Calculated properties

We ran r²SCAN on CuPdP2O7 [C2/c] and found that its site moments (Cu) is 0.71 μB.
When YRh3P [I4mm, No. 107] is calculated with r²SCAN (remark: metallic, and in good metals electrons carry most of the heat), the electronic thermal conductivity by Wiedemann Franz at 300 K (PBEsol) is 28 W/(m K), the bulk over shear modulus is 3.19, the longitudinal sound speed is 5.43 km/s, the transverse sound speed is 2.55 km/s, the mean sound speed is 2.87 km/s, the Debye temperature is 337 K and the minimum lattice thermal conductivity is 0.91 W/(m K).
When LaZrRh [P4/nmm] is calculated with r²SCAN, the states at the Fermi level is 0.97 per eV per atom.
When La6RuAg2 [P21/c] is calculated with r²SCAN, the field gradient Vzz (Ru) is 13.3 ×10²¹ V/m², the field gradient's asymmetry (Ru) is 0.94, the quadrupole coupling size (Ru) is 148 MHz, the highest NQR line (Ru) is 39.4 MHz, the field gradient Vzz (Ag) is -4.02 ×10²¹ V/m² and the field gradient's asymmetry (Ag) is 0.36.
When K2RhN2 [P-3m1, No. 164] is calculated with r²SCAN, the field gradient Vzz (K) is 1.74 ×10²¹ V/m², the field gradient's asymmetry (K) is 0.00, the quadrupole coupling size (K) is 2.53 MHz, the highest NQR line (K) is 1.27 MHz, the field gradient Vzz (Rh) is -6.85 ×10²¹ V/m² and the field gradient's asymmetry (Rh) is 0.00.
When Sm2OS2 [P21/c, No. 14] is calculated with r²SCAN, the electrons per atom (filled shells, Sm 5d) is 1.6, the band centre from the valence band top (filled shells, Sm 5d) is -2.93 eV, the electrons per atom (filled shells, O 2p) is 4.8, the band centre from the valence band top (filled shells, O 2p) is -2.83 eV, the electrons per atom (filled shells, S 3p) is 4.8 and the band centre from the valence band top (filled shells, S 3p) is -1.64 eV.
When La6RuRhIn2 [R-3, No. 148] is calculated with r²SCAN, the interband ε2 (3 eV) is 11 and the interband ε2 (5 eV) is 7.2.
When Na2Sm2Ti3O10 [I4/mmm, No. 139] is calculated with HSE (remark: 4f levels left out), the calculated least direct gap is 4.01 eV.
We ran r2SCAN+rVV10 shifted to the HSE06 gap on RbAcSe2 [R-3m, No. 166] and found that its refractive index at long wavelengths is 2.15, its electronic permittivity is 4.62, its refractive index at 589 nm is 2.26, its birefringence at long wavelengths is 0.095, its birefringence at 589 nm is 0.122 and its Abbe number is 13.
When MgTaN2 [P4/mmm, No. 123] is calculated with r²SCAN, the daylight through a 10 nm film is 92 %, the width of hyperbolic range is 0.38 eV and the mean interband ε2 from 800 to 2500 nm is 1.6.
We ran r²SCAN on La [P6/mmm, No. 191] and found that its resistivity times mean free path along worst axis is 15.0 ×10⁻¹⁶ Ω m².
We ran r2SCAN+rVV10 shifted to the HSE06 gap on Ag3TeI [R3, No. 146] and found that its calculated onset above band gap is 0.04 eV, its onset of direct absorption at 10 per μm is 2.62 eV, its direct absorption at 589 nm is 6.4 per μm and its efficiency of an ideal solar cell 0.5 μm thick by direct absorption is 28.7 %.
When Na2Ca3PbO6 [C2/m, No. 12] is calculated with r²SCAN, the field gradient Vzz (Na) is 0.50 ×10²¹ V/m², the field gradient's asymmetry (Na) is 0.08, the quadrupole coupling size (Na) is 1.25 MHz, the highest NQR line (Na) is 0.624 MHz, the field gradient Vzz (Pb) is -8.30 ×10²¹ V/m² and the field gradient's asymmetry (Pb) is 0.49.
We ran r2SCAN+U+rVV10 on MnV5I12 [C2/m, No. 12] and found that its sizes of spin moments (with spin-orbit coupling, Mn) is 4.64 μB, its sizes of spin moments (with spin-orbit coupling, V) is 2.71 μB and its net spin moment (with spin-orbit coupling) is 20.01 μB per formula unit.
We ran r²SCAN on LaCu8Al4 [I4/mmm, No. 139] and found that its shear modulus is 39.5 GPa, its Young's modulus is 106 GPa, its Poisson ratio is 0.34, its density is 6.65 g/cm³, its hydrostatic bulk modulus is 112 GPa and its universal anisotropy index is 1.5.
When Li3Ir2H9 [P63/mmc] is calculated with r2SCAN shifted to the HSE06 gap, the refractive index at 589 nm (across c) is 2.17 and the refractive index at 589 nm (along c) is 2.42.
When CrGeSbO6 [P42nm, No. 102] is calculated with r2SCAN+U, the electron density of states mass is 0.37 m_e, the effective density of conduction states at 300 K is 5.7e+18 per cm³, the distance to the next conduction band of its spin is 0.86 eV, the hole mass is 14 m_e, the hole density of states mass is 16 m_e and the effective density of valence states at 300 K is 1.6e+21 per cm³.
When C16H24Cl4CuN2 [C2, No. 5] is calculated with HSE, the calculated least direct gap is 3.36 eV.
We ran r2SCAN+rVV10 on C7H6ClN5Zn [Cc, No. 9] and found that its hole mass (at 17° from [101]) is 0.93 m_e and its hole mass (at 7° from [10−1]) is 3.6 m_e.
We ran r2SCAN+rVV10 on C20H17N3 [P21, No. 4] and found that its electron density of states mass is 7.1 m_e, its effective density of conduction states at 300 K is 4.8e+20 per cm³, its distance to the next conduction band is 0.00 eV, its hole mass is 6.5 m_e, its hole density of states mass is 5.6 m_e and its effective density of valence states at 300 K is 3.3e+20 per cm³.
We ran HSE on CsHSeO3 [P-1, No. 2] and found that its calculated band gap is 5.73 eV.
When Y3Ni3In [Cmcm, No. 63] is calculated with r²SCAN, the nearest neighbours (Ni–Ni) is 2.36 Å, the nearest neighbours (Ni–In) is 2.69 Å and the nearest neighbours (Y–Ni) is 2.89 Å.
When ErY2In3Te6 [C2/m, No. 12] is calculated with r2SCAN+rVV10 (remark: 4f levels left out), the calculated band gap is 0.00 eV.
When RbLiHgF4 [P21/m, No. 11] is calculated with r²SCAN, the nearest neighbours (Li–F) is 1.81 Å, the nearest neighbours (Hg–F) is 2.23 Å and the nearest neighbours (Rb–F) is 2.65 Å.